| Crystal | Case | Theory | Remark | Result |
|---|---|---|---|---|
| clean RuO2(110) | surface O atom (bonded to 3 Ru; 1.2 Å below the surface's top heavy atom; one of 12 alike) | RPBE ΔSCF on r2SCAN+rVV10 geometries | - | O 1s binding energy (referenced to the Fermi level, calibrated to one measured line) 529.77 eV; oxygen 1s core-electron binding energy shift (ΔCEBE) from the same level in the substrate 0.23 eV |
| dried amorphous SiO2, with strained, exposed Si and 1.4 free OH per nm² | O atom (in CH3O3S; bonded to S, and to Si of the surface) of reacted MeSO3H (split into CH3O3S (on Si) and H (on O)), coverage 0.69 per nm² | r2SCAN ΔSCF on r2SCAN+rVV10 geometries | its lab check passed, but had no case like this; one small patch, and a learned potential made the glass; the surface is metastable, as it has a lower form; other products may be lower | BE(O 1s) relative to E_vac of the surface prior to adsorption (single-line experimental calibration) 539.38 eV; oxygen 1s core-electron binding energy shift (ΔCEBE) from the same level in the substrate 1.22 eV; O 1s initial-state shift vs. the substrate line 1.36 eV; final-state (screening) contribution to the O 1s binding energy shift from the substrate line -0.14 eV |
| bare NiSi (010) substrate (Pnma axes, b < a, c) | O atom (in C3H5O; bonded to C, and to Si of the surface; accepting an H bond from O) of reacted EtCOOH (split into C3H5O (on Ni and Si) and OH (on Si)), coverage 0.89 × 10¹⁴ cm⁻² | r2SCAN ΔSCF on r2SCAN+rVV10 geometries | its lab check passed, but had no case like this; the thin slab distorts; the surface is metastable, as it has a lower form; other products may be lower | O 1s binding energy (referenced to the Fermi level, calibrated to one measured line) 531.39 eV |
| monoclinic HfO2(010) between Mo(110) electrodes | O atom (bonded to 2 Hf at 2.09 to 2.72 Å and 3 Mo at 2.12 to 2.16 Å; 1.4 Å outside the electrode's outer plane) in a stack | LAK ΔSCF on r2SCAN geometries | atoms' shifts narrowly missed their lab check; one small model of the interface; the oxide's binding energies are probably too high | O 1s binding energy relative to the Fermi level, calibrated to one measured line 530.95 eV |
| orthorhombic Hf0.5Zr0.5O2 slab between the (111) surfaces of two TiN electrodes, with a further 5.6 O atoms per square nanometre | O atom (bonded to 3 Ti at 2.03 to 2.64 Å and 2 Hf at 2.14 to 2.27 Å; 2.3 Å from the defect's centre; 1.5 Å into the orthorhombic Hf0.5Zr0.5O2 from the electrode's outer plane that the polarization points towards) at F on O's site (2.0 Å into the orthorhombic Hf0.5Zr0.5O2 from the electrode's outer plane that the polarization points towards) in a stack | r2SCAN ΔSCF | atoms' shifts narrowly missed their lab check; one small model of the interface; the oxide has a head-to-head domain wall; the oxide's binding energies are probably too high | O 1s binding energy relative to the Fermi level, calibrated to one measured line 531.30 eV |
| adsorbate-free Mo(110) | O atom (bonded to H, and to 3 Mo of the surface) of intact adsorbed OH, coverage 0.89 × 10¹⁴ cm⁻² | RPBE ΔSCF on r2SCAN+rVV10 geometries | - | O 1s binding energy (referenced to the Fermi level, calibrated to one measured line) 532.36 eV |
| fluorinated monoclinic HfO2(-111) with a surface F density of 18.3 × 10¹⁴ cm⁻² | surface O atom (bonded to 2 Hf; 3.6 Å below the adsorbate-free surface's top heavy atom) beside intact adsorbed SiMe2(NMe2)2, coverage 0.76 × 10¹⁴ cm⁻² | HSE06 ΔSCF on r2SCAN+rVV10 geometries | its lab check passed, but had no case like this; the surface is metastable, as it has a lower form; a bond of the surface opens | BE(O 1s) relative to E_vac of the surface prior to adsorption (single-line experimental calibration) 536.91 eV; oxygen 1s core-electron binding energy shift (ΔCEBE) from the same level in the substrate -1.04 eV |
| Si(100)-(2×1):H,OH with one of each on every dimer and all OH along the same edge of the row | O atom (bonded to 2 Si of the surface) of reacted RuO4 (split into O2Ru (on Si) and 2 × O (on Si)), coverage 0.85 × 10¹⁴ cm⁻² | r2SCAN ΔSCF on r2SCAN+rVV10 geometries | its lab check passed, but had no case like this; other products may be lower | BE(O 1s) relative to E_vac of the surface prior to adsorption (single-line experimental calibration) 535.62 eV |
| adsorbate-free Ir(111) | O atom (bonded to C; O-C 1.17 Å; one of 3 alike) of intact adsorbed Mo(CO)6, coverage 0.98 × 10¹⁴ cm⁻² | RPBE ΔSCF on r2SCAN+rVV10 geometries | its lab check passed, but had no case like this; at best metastable, as a reacted form is lower | O 1s binding energy (referenced to the Fermi level, calibrated to one measured line) 531.12 eV |
| amorphous Al2O3 bearing 7.2 OH groups per square nanometer | O atom (bonded to H and C; accepting an H bond from O, donating an H bond to O) of intact adsorbed tBuCOOH, coverage 0.90 × 10¹⁴ cm⁻² | PBEsol ΔSCF on r2SCAN+rVV10 geometries | one small patch, and a learned potential made the glass; the surface is metastable, as it has a lower form | BE(O 1s) relative to E_vac of the surface prior to adsorption (single-line experimental calibration) 539.06 eV; oxygen 1s core-electron binding energy shift (ΔCEBE) from the same level in the substrate 3.02 eV |
| (0001) face of SiC (4H polytype) in which every outermost silicon atom carries one hydrogen atom | O atom (bonded to C and Si of the surface) of adsorbed atomic O, coverage 1.02 × 10¹⁴ cm⁻² | r2SCAN ΔSCF on r2SCAN+rVV10 geometries | at best metastable, as a reacted form is lower; a bond of the surface opens | BE(O 1s) relative to E_vac of the surface prior to adsorption (single-line experimental calibration) 536.79 eV |
| adsorbate-free Pt(111) | O atom (bonded to 3 Pt of the surface) of the adsorbed product of the step RuO4 → RuO3* + O*, coverage 0.94 × 10¹⁴ cm⁻² | r2SCAN ΔSCF on r2SCAN+rVV10 geometries | its lab check passed, but had no case like this; the program warned about the relaxation's electronic state; the product may have lower forms | O 1s binding energy (referenced to the Fermi level, calibrated to one measured line) 529.89 eV |
| bare MgO(100) | surface O atom (bonded to 5 Mg; 2.1 Å below the adsorbate-free surface's top heavy atom) beside reacted F2 (split into 2 × F (on Mg)), coverage 0.71 per nm² | PBEsol ΔSCF on r2SCAN+rVV10 geometries | its lab check passed, but had no case like this; other products may be lower | BE(O 1s) relative to E_vac of the surface prior to adsorption (single-line experimental calibration) 533.69 eV; oxygen 1s core-electron binding energy shift (ΔCEBE) from the same level in the substrate -0.35 eV |
| pristine CoSi2(111) terminated by a complete Si–Co–Si triple layer | O atom (in OH; bonded to H, and to Si and Co of the surface) of reacted CF3COOH (split into OH (on Co and Si) and C2F3O (on Co and Si)), coverage 0.91 × 10¹⁴ cm⁻² | RPBE ΔSCF on r2SCAN+rVV10 geometries | its lab check passed, but had no case like this; other products may be lower | O 1s binding energy (referenced to the Fermi level, calibrated to one measured line) 531.94 eV |
| bare Ru(0001) | O atom (bonded to 3 Ru of the surface) of adsorbed atomic O, coverage 0.99 per nm² | r2SCAN ΔSCF on r2SCAN+rVV10 geometries | - | O 1s binding energy (referenced to the Fermi level, calibrated to one measured line) 530.32 eV |
| amorphous HfO2 and amorphous SiO2 between TiN(001) electrodes with 1.7 more O per nm² | O atom (bonded to 2 Hf at 1.97 to 2.01 Å and 1 Ti at 2.04 Å; 2.0 Å into the amorphous HfO2 from the electrode's outer plane) in a stack | LAK ΔSCF on r2SCAN geometries | atoms' shifts narrowly missed their lab check; one small model of the interface; the oxide's binding energies are probably too high | O 1s binding energy relative to the Fermi level, calibrated to one measured line 530.86 eV |